Calculated properties

Formula & Case & Theory & Remark & Result \\
\hline
amorphous SiO$_2$ with 4.1 OH groups/nm² & C atom (in C6H15O3Si; bonded to 3 H and C; one of 3 alike) of the adsorbed product of the step O-H* + Si(OEt)4 → O-Si(OEt)3* + EtOH, coverage 0.69 per nm² & HSE06 ΔSCF on r2SCAN+rVV10 geometries & not checked against measurements; one small patch, and a learned potential made the glass; the surface is metastable, as it has a lower form; the product may have lower forms & core-level C 1s binding-energy shift (relative to C bonded to 3 H and C in gaseous Si(OEt)4) -0.12 eV \\
bare (0001) surface of α-Al$_2$O$_3$ & C atom (bonded to O and 2 C, and to O of the surface) of intact adsorbed hexafluoroacetylacetone (enol), coverage 0.73 per nm² & r2SCAN ΔSCF on r2SCAN+rVV10 geometries & not checked against measurements; at best metastable, as a reacted form is lower; a bond of the surface opens & core-level C 1s binding-energy shift (relative to C bonded to O and 2 C in gaseous Hhfac, 1.23, 1.43 and 1.54 Å from its heavy neighbours) -0.15 eV; initial-state part of the C 1s shift (relative to C bonded to O and 2 C in gaseous Hhfac, 1.23, 1.43 and 1.54 Å from its heavy neighbours) 0.85 eV; final-state (screening) part of the C 1s shift (relative to C bonded to O and 2 C in gaseous Hhfac, 1.23, 1.43 and 1.54 Å from its heavy neighbours) -1.00 eV \\
bare Ru(0001) surface & C atom (in CO; bonded to O, and to 3 Ru of the surface) of the adsorbed product of the step Ru(dmbd)(CO)3 → Ru(dmbd)(CO)2* + CO* (dmbd = 2,3-dimethylbutadiene), coverage 0.99 per nm² & r2SCAN ΔSCF on r2SCAN+rVV10 geometries & not checked against measurements; the product may have lower forms & core-level C 1s binding-energy shift (relative to C bonded to O and Ru in gaseous Ru(dmbd)(CO)3, after adding the adsorbate-free surface's work function) -2.97 eV; initial-state part of the C 1s shift (relative to C bonded to O and Ru in gaseous Ru(dmbd)(CO)3, after adding the adsorbate-free surface's work function) 0.06 eV; final-state (screening) part of the C 1s shift (relative to C bonded to O and Ru in gaseous Ru(dmbd)(CO)3, after adding the adsorbate-free surface's work function) -3.03 eV \\
hydroxylated m-HfO$_2$($\bar{1}$11) slab with 2.3 singly coordinated and 2.3 bridge-bonded OH groups per nm² of surface & C atom (in C4H10Al; bonded to 2 H, C and Al; C-C 1.54 Å, C-Al 1.97 Å) of the adsorbed product of the step O-H* + AlEt3 → O-AlEt2* + C2H6, coverage 0.76 per nm² & PBEsol ΔSCF on r2SCAN+rVV10 geometries & not checked against measurements; the product may have lower forms & core-level C 1s binding-energy shift (relative to C bonded to 2 H, C and Al in gaseous AlEt3) -1.08 eV \\